Simulation summary

ordered Hf₀.₅Zr₀.₅O₂ (space group Pc), C–Sc complex (C_O–Sc_Hf), polar orthorhombic phase, Hf and Zr in alternate (001) planes, charge 0, spin 1/2, on the O site with 2 Hf and 1 Zr at a mean 2.11 Å, about C1 symmetry, nucleus: O with 2 Hf at 2.10 to 2.22 Å and 2 Zr at 2.12 to 2.34 Å, 4.64 Å from the atom with the most spin by r²SCAN on HSE06 geometries (remark: this charge is never the stable one) → nuclear quadrupole coupling constant of ¹⁷O -1.34 MHz, Voronoi spin population of the atom 0.010 electrons
monoclinic HfO2 (space group P21/c), Sn on Hf's site next to interstitial N, charge 0, spin 1/2, about C1 symmetry, nucleus: O with 4 Hf at 2.13 to 2.28 Å, 3.59 Å from the atom with the most spin by r²SCAN on HSE06 geometries → nuclear quadrupole coupling constant of ¹⁷O -1.09 MHz, Voronoi spin population of the atom 0.008 electrons
hafnon (hafnium silicate), N–P complex (N_O–P_Si), charge +1, spin 1/2, about Cs symmetry, nucleus: O with 1 Si at 1.63 Å and 2 Hf at 2.11 to 2.31 Å, 2.8 Å from the atom with the most spin, mean of 2 alike by r²SCAN on HSE06 geometries (remark: the sign means little, as η is near 1) → nuclear quadrupole coupling constant of ¹⁷O -2.59 MHz
alpha-Al2O3 (space group R-3c), C on Al's site next to a vacancy of Al, charge +3, spin 5/2, about C1 symmetry, nucleus: O with 4 Al at 1.87 to 1.98 Å, 9.23 Å from the atom with the most spin by r²SCAN on HSE06 geometries → nuclear quadrupole coupling constant of ¹⁷O 3.11 MHz, Voronoi spin population of the atom 0.152 electrons
β-Ga2O3 (space group C2/m), F on O's site next to Fe on Ga's site, charge +1, spin 5/2, on the O site with 3 Ga at a mean 1.91 Å and the Ga site with 6 O at a mean 2.00 Å, about C1 symmetry, nucleus: O with 3 Ga at 1.87 to 2.12 Å and 1 Fe at 1.98 Å, 1.98 Å from the atom with the most spin by r²SCAN on HSE06 geometries → nuclear quadrupole coupling constant of ¹⁷O -2.25 MHz, Voronoi spin population of the atom 0.144 electrons
monoclinic zirconia, C–Sc complex (C_O–Sc_Zr), charge 0, spin 1/2, on the O site with 3 Zr at a mean 2.09 Å, about C1 symmetry, nucleus: O with 1 C at 1.41 Å, 1 Sc at 2.12 Å and 2 Zr at 2.14 to 2.76 Å, 1.41 Å from the atom with the most spin by r²SCAN on HSE06 geometries (remark: this charge is never the stable one) → nuclear quadrupole coupling constant of ¹⁷O -7.68 MHz, Voronoi spin population of the atom 0.091 electrons
hexagonal lanthanum oxide (space group P-3m1), Sr–Y complex (Sr_La–Y_La), charge 0, spin 1/2, about C1 symmetry, nucleus: O with 1 Y at 2.42 Å, 1 O at 2.49 Å, 3 La at 2.66 to 2.93 Å and 1 Sr at 2.72 Å, with the most spin by r²SCAN on HSE06 geometries (remark: a lower, rearranged state exists) → nuclear quadrupole coupling constant of ¹⁷O -9.54 MHz, Voronoi spin population of the atom 0.548 electrons
zircon-type ZrSiO₄, La–vacancy complex (La_Zr–V_O), charge -2, spin 1/2, about Cs symmetry, nucleus: O with 1 Si at 1.72 Å and 2 Zr at 2.08 to 2.21 Å, 4.37 Å from the atom with the most spin, mean of 2 alike by DD-PBE0 on HSE06 geometries (remark: the sign means little, as η is near 1) → nuclear quadrupole coupling constant of ¹⁷O 2.33 MHz